Relaxed structures from a DFT study of an adatom of Ni on free-standing monolayer GaTe

They can include metastable forms and reference structures, such as a clean host or a free molecule. Learned potentials proposed many of the starting structures, and made any amorphous part.

A slab (Ga72NiTe72), relaxed in HSE06:
145
Lattice="24.5458 0 0 -12.2729 21.2573 0 0 0 21" pbc="T T F"
Te 4.091 2.357 7.948
Te 8.182 2.36 7.946
Te 12.273 2.36 7.946
Te 16.364 2.357 7.948
Te -2.046 5.903 7.948
Te 2.042 5.907 7.947
Te 6.136 5.905 7.941
Te 10.228 5.904 7.942
Te 14.319 5.904 7.941
Te 18.413 5.907 7.948
Te 4.089 9.449 7.945
Te 8.181 9.449 7.942
Te 12.274 9.448 7.942
Te 16.366 9.449 7.946
Te 6.134 12.992 7.945
Te 10.227 12.992 7.941
Te 14.32 12.992 7.946
Te 8.178 16.536 7.948
Te 12.277 16.536 7.948
Te -10.228 20.077 7.947
Te 6.138 20.077 7.949
Te -0.016 2.353 7.952
Te 20.47 2.353 7.951
Te -4.09 9.446 7.953
Te -0.001 9.447 7.953
Te -6.136 12.991 7.953
Te -2.046 12.991 7.953
Te 2.045 12.991 7.953
Te -8.183 16.535 7.954
Te -4.091 16.534 7.953
Te 0 16.534 7.953
Te 4.091 16.535 7.954
Te -6.138 20.076 7.954
Te -2.045 20.076 7.953
Te 2.047 20.076 7.954
Te 10.227 20.095 7.954
Ga 0.005 -0.002 9.221
Ga 8.181 0 9.203
Ga 12.274 0 9.203
Ga 20.45 0 9.222
Ga -2.046 3.547 9.221
Ga 2.034 3.536 9.176
Ga 6.138 3.545 9.196
Ga 10.227 3.542 9.197
Ga 14.317 3.544 9.197
Ga 18.421 3.536 9.176
Ga -4.086 7.084 9.206
Ga -0.005 7.084 9.205
Ga 4.093 7.086 9.196
Ga 8.182 7.086 9.193
Ga 12.273 7.086 9.193
Ga 16.362 7.086 9.196
Ga -6.136 10.628 9.203
Ga -2.046 10.629 9.205
Ga 2.045 10.628 9.203
Ga 6.136 10.629 9.196
Ga 10.228 10.629 9.193
Ga 14.319 10.629 9.197
Ga -8.182 14.172 9.203
Ga -4.091 14.172 9.205
Ga 0 14.172 9.205
Ga 4.091 14.172 9.203
Ga 8.183 14.17 9.196
Ga 12.272 14.17 9.196
Ga -10.226 17.72 9.206
Ga -6.136 17.715 9.206
Ga -2.046 17.714 9.205
Ga 2.045 17.715 9.206
Ga 6.135 17.72 9.206
Ga 10.227 17.728 9.176
Ga -8.186 21.254 9.206
Ga 4.095 21.254 9.207
Ga 2.039 3.54 11.624
Ga 6.14 3.546 11.649
Ga 10.227 3.543 11.649
Ga 14.315 3.545 11.649
Ga 18.416 3.54 11.624
Ga 4.095 7.087 11.648
Ga 8.183 7.086 11.646
Ga 12.273 7.086 11.646
Ga 16.36 7.087 11.648
Ga 6.136 10.629 11.649
Ga 10.228 10.628 11.646
Ga 14.319 10.629 11.65
Ga 8.182 14.168 11.648
Ga 12.272 14.168 11.649
Ga 10.227 17.722 11.624
Ga 4.081 0.002 11.659
Ga 8.18 0.001 11.656
Ga 12.275 0.001 11.656
Ga 16.374 0.002 11.66
Ga 20.462 0.006 11.685
Ga 24.539 0.004 11.685
Ga 22.5 3.534 11.684
Ga -4.087 7.077 11.659
Ga -0.003 7.077 11.659
Ga -6.136 10.626 11.656
Ga -2.046 10.627 11.658
Ga 2.045 10.627 11.655
Ga -8.184 14.173 11.656
Ga -4.091 14.172 11.658
Ga 0 14.172 11.658
Ga 4.093 14.173 11.656
Ga -10.234 17.722 11.659
Ga -6.138 17.716 11.658
Ga -2.046 17.714 11.658
Ga 2.047 17.715 11.658
Ga 6.142 17.722 11.66
Ni 22.5 1.182 12.331
Te 4.088 2.371 12.893
Te 8.182 2.365 12.904
Te 12.272 2.365 12.904
Te 16.367 2.371 12.893
Te -2.045 5.889 12.918
Te 2.052 5.899 12.893
Te 6.139 5.907 12.9
Te 10.228 5.906 12.898
Te 14.316 5.907 12.901
Te 18.403 5.898 12.893
Te -4.09 9.443 12.908
Te -0.001 9.443 12.908
Te 4.093 9.447 12.904
Te 8.183 9.447 12.898
Te 12.272 9.447 12.898
Te 16.361 9.447 12.904
Te -6.138 12.99 12.907
Te -2.046 12.99 12.91
Te 2.047 12.99 12.907
Te 6.138 12.989 12.904
Te 10.227 12.987 12.901
Te 14.316 12.989 12.904
Te -8.186 16.537 12.908
Te -4.092 16.534 12.91
Te 0.001 16.534 12.91
Te 4.095 16.537 12.908
Te 8.191 16.531 12.893
Te 12.264 16.532 12.893
Te -10.241 20.084 12.92
Te -6.141 20.079 12.908
Te -2.045 20.078 12.907
Te 2.05 20.078 12.908
Te 6.151 20.084 12.919
Te 0.075 2.405 13.058
Te 20.38 2.406 13.059
Te 10.228 19.99 13.057

A slab (Ga72NiTe72, charge +2), relaxed in HSE06:
145
Lattice="24.5458 0 0 -12.2729 21.2573 0 0 0 21" pbc="T T F"
Te 0.025 2.434 7.65
Te 4.123 2.374 7.739
Te 2.058 5.942 7.743
Te 8.156 16.504 7.744
Te 12.278 16.498 7.738
Te -10.172 20.044 7.686
Te 10.178 20.018 7.651
Te 8.205 2.363 7.79
Te 12.284 2.357 7.806
Te 16.358 2.358 7.824
Te 20.459 2.36 7.846
Te -2.043 5.928 7.811
Te 6.153 5.916 7.765
Te 10.244 5.901 7.789
Te 14.327 5.899 7.805
Te 18.41 5.912 7.823
Te 8.186 9.446 7.771
Te 12.284 9.435 7.789
Te 16.373 9.441 7.806
Te -4.093 9.457 7.811
Te -0.006 9.47 7.782
Te 4.089 9.464 7.765
Te -6.134 12.986 7.809
Te -2.054 12.998 7.806
Te 2.032 12.998 7.789
Te 6.122 12.985 7.765
Te 10.225 12.971 7.765
Te 14.329 12.969 7.789
Te -8.179 16.522 7.799
Te -4.091 16.534 7.802
Te -0.011 16.538 7.806
Te 4.069 16.528 7.782
Te -6.126 20.079 7.799
Te -2.04 20.077 7.81
Te 2.036 20.074 7.812
Te 6.118 20.063 7.813
Ga 24.54 0.004 8.672
Ga 4.094 0.022 8.992
Ga -1.994 3.548 8.983
Ga 2.085 3.577 8.953
Ga 6.164 3.563 9.015
Ga 0.027 7.12 9.028
Ga 4.113 7.11 9.013
Ga 8.198 7.091 9.031
Ga 2.049 10.639 9.039
Ga 6.139 10.627 9.026
Ga 10.231 10.612 9.03
Ga 8.172 14.14 9.013
Ga 12.269 14.137 9.015
Ga 4.084 14.164 9.039
Ga -6.132 17.712 9.045
Ga 6.121 17.674 9.028
Ga 10.219 17.662 8.953
Ga 14.3 17.7 8.992
Ga 8.204 21.21 8.984
Ga 8.194 0.01 9.053
Ga 12.27 0.004 9.074
Ga 10.243 3.551 9.055
Ga 14.308 3.55 9.072
Ga 18.39 3.554 9.056
Ga -4.094 7.106 9.063
Ga 12.278 7.083 9.055
Ga 16.352 7.091 9.072
Ga -2.044 10.642 9.062
Ga 14.32 10.611 9.054
Ga 18.404 10.629 9.073
Ga -4.095 14.175 9.068
Ga -0.006 14.175 9.06
Ga 16.361 14.155 9.053
Ga -2.05 17.716 9.068
Ga 2.035 17.707 9.063
Ga 4.072 21.25 9.064
Ga 24.465 0.049 11.095
Ga 2.155 3.618 11.406
Ga 10.219 17.581 11.406
Ga 8.186 0.018 11.508
Ga 12.263 0.007 11.528
Ga 16.333 0 11.52
Ga 20.409 0.019 11.451
Ga 4.1 0.077 11.452
Ga 6.184 3.58 11.472
Ga 10.243 3.555 11.509
Ga 14.297 3.555 11.527
Ga 18.359 3.572 11.516
Ga 22.461 3.575 11.451
Ga -4.106 7.113 11.52
Ga 0.024 7.115 11.478
Ga 4.12 7.118 11.466
Ga 8.201 7.095 11.485
Ga 12.275 7.085 11.51
Ga 16.342 7.098 11.527
Ga -2.045 10.642 11.516
Ga 2.05 10.637 11.493
Ga 6.141 10.626 11.479
Ga 10.229 10.607 11.485
Ga 14.316 10.609 11.508
Ga 18.399 10.634 11.527
Ga 8.169 14.13 11.467
Ga 12.265 14.111 11.471
Ga -4.1 14.18 11.522
Ga -0.006 14.175 11.513
Ga 4.086 14.164 11.493
Ga 16.35 14.158 11.507
Ga -6.148 17.721 11.496
Ga -2.057 17.718 11.522
Ga 2.035 17.708 11.516
Ga 6.124 17.679 11.479
Ga 14.257 17.667 11.452
Te 20.478 2.349 12.703
Te 0.112 2.404 12.71
Te 4.11 2.398 12.728
Te -2.015 5.892 12.727
Te 2.074 5.921 12.72
Te 6.146 5.922 12.734
Te 8.181 9.448 12.743
Te 4.098 9.455 12.744
Te 6.134 12.981 12.744
Te 10.218 12.974 12.735
Te 8.183 16.501 12.721
Te 12.252 16.497 12.729
Te -8.224 16.562 12.732
Te 10.25 19.958 12.708
Te -10.24 20.082 12.724
Te -6.183 20.098 12.732
Te 6.164 20.057 12.728
Te 8.183 2.375 12.757
Te 12.269 2.363 12.789
Te 16.361 2.355 12.774
Te 10.228 5.91 12.762
Te 14.315 5.907 12.788
Te 18.414 5.911 12.773
Te 12.269 9.444 12.762
Te -4.085 9.457 12.784
Te 0.007 9.45 12.76
Te 16.361 9.45 12.788
Te -6.148 13.004 12.781
Te -2.051 12.999 12.776
Te 2.045 12.991 12.758
Te 14.308 12.982 12.757
Te -4.117 16.549 12.775
Te -0.01 16.535 12.776
Te 4.093 16.526 12.76
Te -2.063 20.08 12.781
Te 2.041 20.067 12.785
Ni 24.497 0.029 13.35

A slab (Ga72NiTe72, charge +2, net moment 2 μB), relaxed in HSE06:
145
Lattice="24.5458 0 0 -12.2729 21.2573 0 0 0 21" pbc="T T F"
Te -0.004 2.415 7.53
Te -10.182 20.043 7.531
Te 10.188 20.052 7.541
Te 4.099 2.364 7.571
Te 8.183 2.363 7.587
Te 12.269 2.364 7.584
Te 16.356 2.365 7.584
Te 20.439 2.368 7.565
Te -2.056 5.91 7.575
Te 2.053 5.906 7.582
Te 6.141 5.901 7.588
Te 10.226 5.901 7.586
Te 14.313 5.902 7.583
Te 18.4 5.905 7.582
Te -4.105 9.439 7.581
Te 0.001 9.431 7.597
Te 4.106 9.436 7.589
Te 8.184 9.44 7.583
Te 12.27 9.441 7.586
Te 16.358 9.442 7.577
Te -6.15 12.979 7.581
Te 6.154 12.981 7.591
Te 10.229 12.979 7.584
Te 14.315 12.98 7.581
Te -8.181 16.518 7.575
Te -4.103 16.538 7.599
Te 4.109 16.541 7.605
Te 8.189 16.525 7.586
Te 12.272 16.513 7.565
Te -6.13 20.079 7.581
Te -2.046 20.091 7.59
Te 2.049 20.092 7.592
Te 6.135 20.083 7.586
Te -2.059 12.979 7.652
Te 2.064 12.98 7.658
Te 0.003 16.549 7.66
Ga 0.007 0.003 8.61
Ga 4.1 0.006 8.815
Ga 8.18 0.012 8.846
Ga 12.273 0.016 8.847
Ga 16.368 0.016 8.847
Ga 20.448 0.016 8.82
Ga 2.057 3.543 8.814
Ga 6.143 3.544 8.841
Ga 10.229 3.546 8.845
Ga 14.311 3.548 8.843
Ga 18.394 3.549 8.836
Ga 22.477 3.549 8.809
Ga -0.002 7.06 8.836
Ga 4.103 7.075 8.846
Ga 8.188 7.082 8.845
Ga 12.27 7.081 8.843
Ga 16.352 7.084 8.84
Ga 20.439 7.078 8.839
Ga -2.059 10.584 8.839
Ga 2.059 10.583 8.842
Ga 6.153 10.616 8.847
Ga 10.229 10.617 8.844
Ga 14.314 10.617 8.84
Ga 18.393 10.616 8.84
Ga -4.134 14.177 8.838
Ga 0.001 14.167 8.824
Ga 4.137 14.179 8.843
Ga 8.2 14.162 8.847
Ga 12.273 14.152 8.837
Ga 16.351 14.157 8.839
Ga -6.158 17.722 8.836
Ga -2.076 17.744 8.841
Ga 2.079 17.745 8.843
Ga 6.164 17.727 8.842
Ga 10.241 17.697 8.819
Ga 14.314 17.688 8.809
Ga 0.03 0.014 11.039
Ga 4.144 0.049 11.273
Ga 8.182 0.012 11.299
Ga 12.273 0.017 11.301
Ga 16.367 0.017 11.3
Ga 20.406 0.069 11.278
Ga 10.23 3.547 11.299
Ga 14.307 3.548 11.297
Ga 2.117 3.56 11.273
Ga 6.16 3.554 11.298
Ga 18.373 3.561 11.292
Ga 22.4 3.581 11.266
Ga -0.003 7.059 11.288
Ga 4.105 7.076 11.299
Ga 8.19 7.083 11.3
Ga 12.271 7.08 11.297
Ga 16.35 7.087 11.294
Ga 20.434 7.084 11.292
Ga -2.059 10.583 11.299
Ga 2.059 10.583 11.302
Ga 6.153 10.616 11.301
Ga 10.228 10.613 11.297
Ga 14.315 10.613 11.294
Ga 18.392 10.616 11.294
Ga 12.273 14.127 11.293
Ga 16.354 14.15 11.292
Ga -4.134 14.176 11.299
Ga 0.001 14.168 11.319
Ga 4.138 14.18 11.305
Ga 8.201 14.16 11.3
Ga 10.265 17.634 11.277
Ga 14.304 17.605 11.265
Ga -6.159 17.721 11.288
Ga -2.076 17.744 11.303
Ga 2.08 17.746 11.305
Ga 6.168 17.73 11.293
Te -0.028 2.397 12.467
Te -0.001 9.424 12.541
Te -2.06 12.978 12.489
Te 2.063 12.979 12.489
Te -4.109 16.539 12.539
Te 0.002 16.549 12.487
Te 4.117 16.544 12.541
Te -10.209 20.031 12.466
Te 10.225 20.072 12.471
Te 4.104 2.367 12.57
Te 8.185 2.363 12.561
Te 12.27 2.366 12.563
Te 16.352 2.368 12.56
Te 20.425 2.385 12.572
Te -2.059 5.908 12.551
Te 2.047 5.895 12.552
Te 6.142 5.903 12.561
Te 10.228 5.902 12.558
Te 14.315 5.904 12.556
Te 18.397 5.91 12.554
Te -4.107 9.439 12.556
Te 4.104 9.436 12.56
Te 8.186 9.439 12.564
Te 12.272 9.44 12.553
Te 16.358 9.442 12.558
Te -6.149 12.977 12.556
Te 6.155 12.982 12.56
Te 10.23 12.974 12.561
Te 14.319 12.974 12.556
Te -8.184 16.516 12.552
Te 8.2 16.534 12.554
Te 12.28 16.493 12.572
Te -6.141 20.078 12.553
Te -2.047 20.089 12.559
Te 2.051 20.092 12.559
Te 6.148 20.087 12.555
Ni 0.03 0.016 13.47

A slab (Ga72NiTe72, charge +1, net moment 1 μB), relaxed in HSE06:
145
Lattice="24.5458 0 0 -12.2729 21.2573 0 0 0 21" pbc="T T F"
Te -0.004 2.42 7.544
Te -10.177 20.042 7.542
Te 4.1 2.368 7.583
Te 8.183 2.363 7.598
Te 12.269 2.361 7.596
Te 16.355 2.363 7.595
Te 20.437 2.371 7.574
Te -2.052 5.921 7.591
Te 2.05 5.918 7.599
Te 6.138 5.907 7.6
Te 10.225 5.904 7.595
Te 14.313 5.905 7.592
Te 18.403 5.91 7.592
Te 8.18 9.446 7.598
Te 12.27 9.444 7.593
Te 16.362 9.448 7.591
Te -4.092 9.453 7.591
Te 0.002 9.454 7.596
Te 4.093 9.452 7.6
Te -6.132 12.987 7.591
Te -2.043 12.992 7.597
Te 2.049 12.993 7.6
Te 6.137 12.989 7.602
Te 10.224 12.983 7.598
Te 14.318 12.983 7.594
Te -8.171 16.518 7.591
Te -4.086 16.532 7.594
Te 0.003 16.534 7.599
Te 4.092 16.533 7.599
Te 8.18 16.525 7.604
Te 12.271 16.514 7.579
Te -6.123 20.074 7.596
Te -2.041 20.076 7.596
Te 2.045 20.076 7.598
Te 6.129 20.077 7.602
Te 10.185 20.051 7.554
Ga 0.009 0.003 8.606
Ga 4.109 0.007 8.821
Ga 20.44 0.017 8.827
Ga 14.309 3.548 8.849
Ga 2.06 3.554 8.824
Ga 6.148 3.55 8.85
Ga 18.391 3.554 8.843
Ga 22.474 3.559 8.816
Ga -0.002 7.098 8.846
Ga 12.27 7.084 8.849
Ga 16.353 7.089 8.846
Ga 20.441 7.099 8.846
Ga -2.047 10.632 8.85
Ga 14.315 10.618 8.848
Ga 18.406 10.627 8.847
Ga 12.272 14.15 8.848
Ga -4.089 14.168 8.849
Ga 16.368 14.152 8.847
Ga -6.127 17.707 8.845
Ga 10.234 17.694 8.831
Ga 14.32 17.683 8.817
Ga 8.197 0.004 8.852
Ga 12.274 0.002 8.853
Ga 16.352 0.006 8.853
Ga 10.23 3.547 8.851
Ga 4.101 7.096 8.855
Ga 8.187 7.087 8.853
Ga 2.048 10.633 8.854
Ga 6.139 10.628 8.857
Ga 10.227 10.618 8.852
Ga 0.002 14.173 8.853
Ga 4.092 14.171 8.856
Ga 8.182 14.158 8.857
Ga -2.041 17.714 8.852
Ga 2.046 17.715 8.854
Ga 6.131 17.711 8.852
Ga 0.032 0.016 11.035
Ga 8.199 0.003 11.305
Ga 12.274 0.003 11.306
Ga 16.351 0.007 11.306
Ga 4.151 0.05 11.278
Ga 20.398 0.069 11.284
Ga 10.232 3.547 11.304
Ga 14.305 3.549 11.302
Ga 2.118 3.57 11.281
Ga 6.163 3.559 11.305
Ga 18.37 3.565 11.298
Ga 22.397 3.591 11.272
Ga -0.003 7.097 11.297
Ga 4.101 7.098 11.308
Ga 8.188 7.088 11.306
Ga 12.27 7.084 11.303
Ga 16.35 7.091 11.299
Ga 20.436 7.105 11.299
Ga -2.047 10.632 11.303
Ga 2.047 10.633 11.307
Ga 6.139 10.628 11.31
Ga 10.227 10.614 11.305
Ga 14.316 10.615 11.3
Ga 18.406 10.626 11.3
Ga 12.273 14.127 11.302
Ga 16.372 14.145 11.3
Ga -4.089 14.169 11.302
Ga 0.002 14.173 11.306
Ga 4.092 14.173 11.309
Ga 8.182 14.157 11.31
Ga 10.257 17.633 11.288
Ga 14.309 17.602 11.273
Ga -6.129 17.707 11.296
Ga -2.041 17.714 11.305
Ga 2.047 17.716 11.307
Ga 6.135 17.714 11.303
Te -0.029 2.402 12.47
Te -10.203 20.031 12.473
Te 10.222 20.076 12.476
Te 4.105 2.37 12.573
Te 8.187 2.361 12.562
Te 12.27 2.362 12.561
Te 16.35 2.367 12.56
Te 20.423 2.388 12.575
Te -2.057 5.919 12.551
Te 2.044 5.907 12.553
Te 6.139 5.909 12.564
Te 10.228 5.904 12.562
Te 14.314 5.906 12.559
Te 18.399 5.916 12.556
Te -0.001 9.448 12.559
Te 8.181 9.445 12.565
Te 12.273 9.442 12.561
Te 16.363 9.447 12.558
Te -4.094 9.454 12.56
Te 4.091 9.452 12.566
Te -6.132 12.984 12.56
Te -2.044 12.992 12.559
Te 2.046 12.993 12.563
Te 6.136 12.991 12.567
Te 10.226 12.976 12.564
Te 14.323 12.976 12.558
Te -8.175 16.516 12.551
Te -4.091 16.533 12.557
Te 0.002 16.534 12.561
Te 4.097 16.538 12.564
Te 8.19 16.535 12.557
Te 12.279 16.495 12.578
Te -6.135 20.075 12.551
Te -2.041 20.075 12.563
Te 2.045 20.077 12.564
Te 6.141 20.084 12.553
Ni 0.035 0.019 13.458

A slab (Ga72NiTe72, charge +1, net moment 1 μB), relaxed in HSE06:
145
Lattice="24.5458 0 0 -12.2729 21.2573 0 0 0 21" pbc="T T F"
Te 0.006 2.421 7.545
Te 10.18 20.042 7.546
Te 4.111 2.369 7.581
Te 8.193 2.363 7.602
Te 12.278 2.36 7.602
Te 16.364 2.361 7.604
Te 20.448 2.366 7.585
Te -2.049 5.918 7.601
Te 2.055 5.921 7.595
Te 6.145 5.909 7.599
Te 10.234 5.904 7.599
Te 14.321 5.903 7.601
Te 18.41 5.905 7.604
Te 8.185 9.446 7.597
Te 12.277 9.443 7.599
Te 16.368 9.444 7.602
Te -4.091 9.451 7.603
Te 0.001 9.453 7.6
Te 4.094 9.453 7.597
Te -6.134 12.989 7.605
Te -2.046 12.992 7.605
Te 2.045 12.991 7.602
Te 6.134 12.986 7.597
Te 10.228 12.981 7.599
Te 14.323 12.981 7.602
Te -8.178 16.525 7.608
Te -4.09 16.533 7.604
Te -0.001 16.533 7.605
Te 4.087 16.53 7.6
Te 8.173 16.518 7.595
Te 12.277 16.513 7.581
Te -10.183 20.051 7.557
Te -6.127 20.077 7.608
Te -2.043 20.075 7.605
Te 2.042 20.075 7.603
Te 6.124 20.073 7.601
Ga 24.54 0.004 8.61
Ga 4.106 0.015 8.834
Ga 20.439 0.006 8.826
Ga 2.074 3.559 8.82
Ga 22.488 3.554 8.825
Ga 0.003 7.097 8.849
Ga 6.129 17.706 8.85
Ga 10.228 17.682 8.82
Ga 14.313 17.693 8.834
Ga 8.196 0.006 8.86
Ga 12.274 0.001 8.86
Ga 16.351 0.002 8.858
Ga 10.239 3.547 8.856
Ga 14.317 3.546 8.858
Ga 18.401 3.548 8.854
Ga 6.158 3.552 8.851
Ga 4.107 7.098 8.852
Ga 8.194 7.088 8.853
Ga 12.277 7.083 8.856
Ga 16.361 7.085 8.858
Ga 20.446 7.096 8.858
Ga -6.137 10.628 8.86
Ga -2.046 10.632 8.858
Ga 2.049 10.631 8.855
Ga 6.142 10.626 8.853
Ga 10.232 10.617 8.853
Ga 14.321 10.617 8.856
Ga 12.275 14.149 8.851
Ga -4.09 14.17 8.86
Ga 0 14.172 8.859
Ga 4.091 14.168 8.855
Ga 8.18 14.152 8.852
Ga 16.366 14.157 8.86
Ga -6.129 17.71 8.857
Ga -2.044 17.714 8.86
Ga 2.043 17.713 8.858
Ga 24.515 0.019 11.038
Ga 8.197 0.007 11.312
Ga 12.273 0.002 11.313
Ga 16.349 0.002 11.311
Ga 20.395 0.048 11.283
Ga 4.148 0.066 11.291
Ga 10.243 3.548 11.309
Ga 14.315 3.547 11.311
Ga 2.151 3.592 11.275
Ga 6.179 3.564 11.305
Ga 18.386 3.557 11.309
Ga 22.429 3.571 11.282
Ga -4.1 7.098 11.311
Ga 0.004 7.096 11.3
Ga 4.111 7.105 11.304
Ga 8.197 7.09 11.306
Ga 12.277 7.083 11.309
Ga 16.359 7.086 11.311
Ga -6.138 10.628 11.313
Ga -2.045 10.632 11.311
Ga 2.049 10.631 11.308
Ga 6.142 10.626 11.306
Ga 10.231 10.614 11.306
Ga 14.322 10.612 11.309
Ga 8.176 14.145 11.305
Ga 12.276 14.124 11.305
Ga -4.09 14.171 11.313
Ga 0 14.172 11.311
Ga 4.091 14.167 11.308
Ga 16.366 14.155 11.312
Ga 10.238 17.599 11.276
Ga 14.29 17.632 11.291
Ga -6.133 17.713 11.307
Ga -2.045 17.714 11.313
Ga 2.043 17.713 11.311
Ga 6.13 17.706 11.301
Te 0.031 2.405 12.473
Te 10.207 20.029 12.473
Te -10.221 20.072 12.481
Te 4.124 2.386 12.58
Te 8.198 2.366 12.568
Te 12.278 2.361 12.569
Te 16.361 2.361 12.568
Te 20.444 2.368 12.576
Te -2.043 5.906 12.556
Te 2.058 5.919 12.556
Te 6.148 5.915 12.563
Te 10.234 5.906 12.566
Te 14.32 5.904 12.568
Te 18.409 5.908 12.568
Te 0.002 9.447 12.563
Te 8.185 9.446 12.564
Te 12.276 9.442 12.566
Te 16.367 9.443 12.569
Te -4.089 9.451 12.569
Te 4.096 9.454 12.566
Te -6.135 12.99 12.57
Te -2.045 12.992 12.567
Te 2.046 12.99 12.564
Te 6.134 12.984 12.566
Te 10.225 12.976 12.563
Te 14.323 12.975 12.568
Te -8.189 16.533 12.559
Te -4.095 16.536 12.569
Te -0.001 16.533 12.567
Te 4.093 16.532 12.563
Te 8.176 16.516 12.556
Te 12.269 16.493 12.58
Te -6.139 20.082 12.559
Te -2.044 20.075 12.57
Te 2.044 20.073 12.57
Te 6.136 20.074 12.556
Ni 24.515 0.019 13.455

A slab (Ga72NiTe72), relaxed in HSE06:
145
Lattice="24.5458 0 0 -12.2729 21.2573 0 0 0 21" pbc="T T F"
Te 0 2.445 7.721
Te -10.162 20.04 7.727
Te 10.161 20.04 7.725
Te 4.088 2.361 7.831
Te 8.181 2.365 7.813
Te 12.273 2.364 7.812
Te 16.365 2.365 7.812
Te 20.458 2.362 7.83
Te -2.049 5.903 7.833
Te 2.049 5.903 7.833
Te 6.138 5.904 7.813
Te 10.228 5.907 7.811
Te 14.318 5.907 7.811
Te 18.408 5.904 7.813
Te 0 9.448 7.81
Te 8.182 9.448 7.812
Te 12.273 9.448 7.81
Te 16.364 9.448 7.812
Te -4.091 9.45 7.807
Te 4.091 9.45 7.807
Te -6.136 12.992 7.807
Te -2.046 12.991 7.812
Te 2.046 12.991 7.811
Te 6.136 12.992 7.807
Te 10.23 12.992 7.812
Te 14.316 12.992 7.812
Te -8.187 16.535 7.833
Te -4.092 16.535 7.809
Te 0 16.535 7.811
Te 4.092 16.535 7.809
Te 8.187 16.535 7.832
Te 12.273 16.538 7.831
Te -6.138 20.082 7.833
Te -2.045 20.077 7.807
Te 2.045 20.077 7.807
Te 6.138 20.082 7.832
Ga -0.001 0.008 8.718
Ga 4.086 0.002 9.09
Ga 8.192 0.006 9.068
Ga 12.273 0 9.061
Ga 16.354 0.006 9.067
Ga 20.46 0.002 9.089
Ga -2.044 3.54 9.089
Ga 2.044 3.54 9.089
Ga 6.141 3.546 9.074
Ga 10.228 3.546 9.064
Ga 14.318 3.546 9.064
Ga 18.405 3.546 9.073
Ga 0 7.093 9.073
Ga 4.1 7.094 9.068
Ga 8.183 7.086 9.064
Ga 12.273 7.087 9.063
Ga 16.363 7.086 9.064
Ga 20.446 7.094 9.068
Ga -6.136 10.631 9.062
Ga -2.046 10.629 9.064
Ga 2.046 10.629 9.064
Ga 6.136 10.631 9.061
Ga 10.229 10.629 9.063
Ga 14.317 10.629 9.063
Ga -4.092 14.173 9.063
Ga 0 14.173 9.062
Ga 4.092 14.173 9.062
Ga 8.181 14.163 9.067
Ga 12.273 14.168 9.072
Ga 16.365 14.163 9.067
Ga -10.231 17.72 9.091
Ga -6.131 17.712 9.072
Ga -2.046 17.716 9.063
Ga 2.046 17.716 9.062
Ga 6.131 17.712 9.072
Ga 10.231 17.72 9.09
Ga -0.001 0.008 11.139
Ga 8.194 0.002 11.518
Ga 12.273 -0.001 11.514
Ga 16.353 0.002 11.518
Ga 6.139 3.545 11.526
Ga 10.228 3.545 11.517
Ga 14.319 3.545 11.517
Ga 18.408 3.545 11.526
Ga -4.097 7.097 11.519
Ga 0 7.092 11.524
Ga 4.097 7.097 11.519
Ga 8.183 7.086 11.517
Ga 12.273 7.087 11.516
Ga 16.363 7.086 11.517
Ga -6.135 10.631 11.514
Ga -2.045 10.63 11.517
Ga 2.045 10.63 11.517
Ga 6.135 10.631 11.514
Ga 10.228 10.629 11.516
Ga 14.318 10.628 11.516
Ga -8.177 14.162 11.518
Ga -4.09 14.172 11.516
Ga 0 14.173 11.514
Ga 4.091 14.172 11.516
Ga 8.177 14.163 11.517
Ga 12.273 14.169 11.525
Ga -6.13 17.712 11.523
Ga -2.045 17.716 11.516
Ga 2.046 17.716 11.516
Ga 6.131 17.712 11.522
Ga -2.03 3.529 11.552
Ga 2.03 3.529 11.553
Ga -10.232 17.735 11.554
Ga 10.233 17.735 11.554
Ga -8.2 21.252 11.554
Ga 8.201 21.252 11.553
Te 4.095 2.365 12.782
Te 8.186 2.363 12.773
Te 12.273 2.362 12.766
Te 16.36 2.363 12.772
Te 20.452 2.364 12.781
Te -2.055 5.918 12.762
Te 2.055 5.918 12.762
Te 6.139 5.909 12.773
Te 10.229 5.907 12.769
Te 14.317 5.907 12.769
Te 18.407 5.909 12.773
Te 8.181 9.449 12.766
Te 12.273 9.448 12.768
Te 16.365 9.449 12.766
Te -4.093 9.456 12.772
Te 0 9.454 12.773
Te 4.093 9.456 12.772
Te -6.132 12.987 12.77
Te -2.044 12.992 12.766
Te 2.045 12.992 12.766
Te 6.132 12.987 12.77
Te 10.226 12.988 12.771
Te 14.32 12.988 12.772
Te -8.175 16.52 12.762
Te -4.085 16.531 12.772
Te 0 16.534 12.766
Te 4.086 16.532 12.772
Te 8.176 16.52 12.761
Te 12.273 16.529 12.782
Te -6.12 20.079 12.762
Te -2.039 20.076 12.771
Te 2.039 20.076 12.771
Te 6.121 20.079 12.761
Te 0 2.444 12.883
Te -10.154 20.035 12.886
Te 10.156 20.036 12.883
Ni 0.001 0 13.279
